First-principles data

Calculations on Sr₃Ta₂O₈ [R3̄m] with mBJ yield a CBM effective mass of 0.52 m_e.
When Ta3Sn (Pm-3n) is measured, the band gap is 0 eV (A15, a metal, no gap). With HSE, we obtain for A15 Ta₃Sn a theoretical VBM–CBM gap of 0.0 eV.
With GGA-PBEsol, we obtain for CoPd4 [I4/mmm] (spins 120° spiral) a total magnetic moment per atom of 0.0 μB per atom.
Calculations on CaYCo₂Ga [Imm2] with DFT-LDA yield a DOS within ~0.2 eV of EF of 0.814 states/eV per atom.
With rev-vdW-DF2, we obtain for TiMo₂VTe₈ [Pmm2] a formation energy from the elements of -0.3 eV atom⁻¹.
Calculations on stannite-type Cu₂CdGeTe₄ with B3LYP yield a theoretical VBM–CBM gap of 0.9 eV.
With r²SCAN, we obtain for SrRhO₃ [P6₃/mmc] (remark: doubtful) an extinction coefficient k at 193 nm of 1.383.
With PET-OMat-S (machine-learned potential), we obtain for Ag2AlGaTe4 [Pc] a formation energy from the elements of -0.3 eV atom⁻¹.
With mTASK, we obtain for Ba2PbUO6 [Fm-3m] a hole effective mass mh* harmonically averaged over directions of 1.407 m_e.
With GGA-PBEsol, we obtain for VTaNbN₃ [P3m1] a V/N of 10 Å3/atom.
Calculations on MgCu₂Zn₃Si₂ [P3m1] with PET-OMat-S (machine-learned potential) yield a B0 of 68 GPa.
Calculations on SrSb₄O₆Br₂ [I4/mmm] (+0.75% biaxial strain in the (001) plane) with HSE06+D3 yield a theoretical VBM–CBM gap of 1.0 eV.
Calculations on TiCuB [P3̄m1] (+3% biaxial strain in the (0001) plane) with r²SCAN (remark: doubtful: the average over energy may be far from the value at the Fermi level itself, and can even change the other way) yield a DOS within ~0.2 eV of EF of 0.399 states/eV per atom.
With optB88-vdW, we obtain for IrAgCu₂Al₄ [P3m1] (remark: doubtful: it includes the strain energy of another functional's geometry) a formation energy from the elements of -0.4 eV atom⁻¹.
Calculations on Pb2Zn2S3Te [Amm2] (at 2 GPa) with r²SCAN yield a V/N of 27 Å3/atom.
With GGA-PBEsol, we obtain for Ba₂NiAl [R3m] a DOS within ~0.2 eV of EF of 1.074 states/eV per atom, an average Fermi velocity of 2.967 10⁵ m/s, an elastic tensor component C11 of 20.83 GPa, an elastic tensor component C12 of 25.33 GPa, an elastic tensor component C13 of 7.32 GPa and an elastic tensor component C33 of 19.03 GPa.